Simulation summary

HSE06 run on sodium nickel hydride (Na₃NiH₅) (space group Cmcm), (111)-oriented surface, outermost layer Na, subsurface Na and 2 H, from the bulk band edges finished: ionization energy = 3.04 eV